Computed values

Formula, System, Method, Remark, IR intensity per cell with the field normal to the surface [km/mol]
clean Si(001)-(2×1) surface, "band of the wag of SiH2 bonded to Si (mixed with the wag of H bonded to two Si; one mode per cell) at the reacting site after the step Si2H6(g) → Si2H5* + H* (at the two atoms of one dimer (bare Si and bare Ge)), cell area 2.4 nm²", rev-vdW-DF2, not checked against measurements; the product may have lower forms, 23